Simulation summary

When Ca2BaCl6 (P-31m) is calculated with r²SCAN, the crystal density is 2.50 g/cm3, the formation energy ΔEcp relative to the most competing phases is 27 meV/atom and the cohesive energy Ec is 4.34 eV/atom. We ran r²SCAN on Hf4Ta2TlB8Bi (Imm2) and found that its crystal density is 12.14 g/cm3, its formation energy ΔEcp relative to the most competing phases is 89 meV/atom, its cohesive energy Ec is 6.72 eV/atom and its density of states at the Fermi level is 0.25 per eV per atom. We ran r2SCAN+D4 on AuBi4Te3 (R-3m) and found that its crystal density is 9.14 g/cm3 and its density of states at the Fermi level is 0.294 per eV per atom. We ran r²SCAN on TlGe3TaO9 (P-6c2) and found that its crystal density is 5.66 g/cm3, its formation energy ΔEcp relative to the most competing phases is 15 meV/atom and its cohesive energy Ec is 5.42 eV/atom. We ran GGA-PBEsol on Cu4CaSr (Imm2) and found that its crystal density is 5.62 g/cm3 and its density of states at the Fermi level is 0.38 per eV per atom. When FePt (Pmma) is calculated with r²SCAN, the crystal density is 14.88 g/cm3, the formation energy ΔEcp relative to the most competing phases is 40 meV/atom, the cohesive energy Ec is 5.47 eV/atom and the density of states at the Fermi level is 0.52 per eV per atom. In the lab, FePt (P4/mmm) shows a density of 15.5 g/cm³ (equiatomic permanent-magnet alloy). When Nb35Ca5C39 (P4/m) is calculated with LDA, the crystal density is 7.32 g/cm3, the formation energy ΔEcp relative to the most competing phases is 101 meV/atom and the density of states at the Fermi level is 0.35 per eV per atom. We ran r²SCAN on Ac6AsS5 (P4/mmm) and found that its crystal density is 7.56 g/cm3, its formation energy ΔEcp relative to the most competing phases is 13 meV/atom, its cohesive energy Ec is 5.44 eV/atom and its density of states at the Fermi level is 0.43 per eV per atom. We ran r²SCAN on BeMoTi2 (P4/mmm) and found that its crystal density is 5.77 g/cm3, its formation energy ΔEcp relative to the most competing phases is 61 meV/atom, its cohesive energy Ec is 4.80 eV/atom and its density of states at the Fermi level is 0.95 per eV per atom. We ran HSE on MgMnTa4O12 (Cmmm) and found that its crystal density is 7.92 g/cm3 and its formation energy ΔEcp relative to the most competing phases is 7 meV/atom. We ran r²SCAN on BiAl3Au2 (P-3m1) and found that its crystal density is 9.04 g/cm3, its formation energy ΔEcp relative to the most competing phases is 18 meV/atom, its cohesive energy Ec is 3.68 eV/atom and its density of states at the Fermi level is 0.32 per eV per atom. We ran r2SCAN+U on Cu3BaKO6 (Immm) and found that its crystal density is 4.28 g/cm3. We ran r²SCAN on Al5Ir5Os5Ti2ZrHf2 (P4mm) and found that its crystal density is 14.49 g/cm3, its formation energy ΔEcp relative to the most competing phases is 79 meV/atom, its cohesive energy Ec is 6.94 eV/atom and its density of states at the Fermi level is 0.22 per eV per atom. We ran r²SCAN on CuY2PO2 (P63/mmc) and found that its crystal density is 5.50 g/cm3, its formation energy ΔEcp relative to the most competing phases is 8 meV/atom and its cohesive energy Ec is 6.12 eV/atom. When Dy2Ti2O7 (Fd-3m) is calculated with r²SCAN, the crystal density is 6.90 g/cm3 and the formation energy ΔEcp relative to the most competing phases is 14 meV/atom. When it is measured, the density is 6870 kg/m³, or 6.87 g/cm³. We ran r2SCAN+rVV10 on CsTb5S8 (C2/m) and found that its crystal density is 5.17 g/cm3 and its formation energy ΔEcp relative to the most competing phases is 30 meV/atom. We ran r²SCAN on SnCdO3 (R3c) and found that its crystal density is 7.48 g/cm3, its formation energy ΔEcp relative to the most competing phases is 17 meV/atom and its cohesive energy Ec is 4.20 eV/atom. In experiments on SnCdO3 (perovskite type, Pnma), the density is 7.615 g/cm³ (X-ray cell volume). We ran r2SCAN+rVV10 on Cd2RbCsBrCl5 (Pmc21) and found that its crystal density is 4.06 g/cm3, its formation energy ΔEcp relative to the most competing phases is 16 meV/atom and its cohesive energy Ec is 2.98 eV/atom. We ran r²SCAN on Pd16Zr6Ge7 (Fm-3m) and found that its crystal density is 9.76 g/cm3, its formation energy ΔEcp relative to the most competing phases is 85 meV/atom, its cohesive energy Ec is 5.08 eV/atom and its density of states at the Fermi level is 0.46 per eV per atom. We ran r²SCAN on BeMg2B5 (R-3m) and found that its crystal density is 2.61 g/cm3, its formation energy ΔEcp relative to the most competing phases is 39 meV/atom, its cohesive energy Ec is 4.88 eV/atom and its density of states at the Fermi level is 0.22 per eV per atom. We ran r²SCAN on Sc2AsS (R-3m) and found that its crystal density is 4.27 g/cm3, its formation energy ΔEcp relative to the most competing phases is 6 meV/atom, its cohesive energy Ec is 5.34 eV/atom and its density of states at the Fermi level is 0.37 per eV per atom. We ran r²SCAN on SnTiO4 (Cmmm) and found that its crystal density is 5.67 g/cm3, its formation energy ΔEcp relative to the most competing phases is 25 meV/atom and its cohesive energy Ec is 5.79 eV/atom. We ran r²SCAN on Sn2Ba5O9 (I4/mmm) and found that its crystal density is 6.46 g/cm3, its formation energy ΔEcp relative to the most competing phases is 6 meV/atom and its cohesive energy Ec is 5.27 eV/atom. When ScBeZnMgNaSe5 (Pm) is calculated with r²SCAN, the crystal density is 4.31 g/cm3 and the cohesive energy Ec is 3.81 eV/atom. We ran r²SCAN on Ga33O47 (Pm) and found that its crystal density is 5.83 g/cm3, its formation energy ΔEcp relative to the most competing phases is 29 meV/atom, its cohesive energy Ec is 4.86 eV/atom and its density of states at the Fermi level is 0.01 per eV per atom. When OsSiS (Pmn21) is calculated with r2SCAN+rVV10, the crystal density is 9.15 g/cm3, the formation energy ΔEcp relative to the most competing phases is 84 meV/atom and the cohesive energy Ec is 5.92 eV/atom. We ran r²SCAN on Pd6Ba9O2 (P-62m) and found that its crystal density is 5.95 g/cm3, its formation energy ΔEcp relative to the most competing phases is 129 meV/atom, its cohesive energy Ec is 3.81 eV/atom and its density of states at the Fermi level is 0.23 per eV per atom. When InNi4Sc (F-43m) is calculated with r²SCAN, the crystal density is 8.21 g/cm3, the formation energy ΔEcp relative to the most competing phases is -54 meV/atom, the cohesive energy Ec is 4.57 eV/atom and the density of states at the Fermi level is 0.74 per eV per atom. When CdOHCl (P-3m1) is calculated with HSE06+D3, the crystal density is 4.48 g/cm3 and the formation energy ΔEcp relative to the most competing phases is 84 meV/atom. When AgTmGe (P-62m) is calculated with r²SCAN, the crystal density is 9.74 g/cm3, the formation energy ΔEcp relative to the most competing phases is -69 meV/atom and the density of states at the Fermi level is 0.10 per eV per atom. We ran r²SCAN on KBa7Sr7GdO32 (P1) and found that its crystal density is 5.07 g/cm3, its formation energy ΔEcp relative to the most competing phases is 35 meV/atom and its cohesive energy Ec is 4.60 eV/atom. We ran r²SCAN on SrLa3Cr2Ru2O12 (P1) and found that its crystal density is 6.90 g/cm3, its cohesive energy Ec is 6.05 eV/atom and its density of states at the Fermi level is 0.323 per eV per atom.